Cd₇Li (#225) by r²SCAN => lowest principal value of ρ_e-ph at 300 K from r2SCAN with any correction for spin-orbit interaction 10.51 μΩ-cm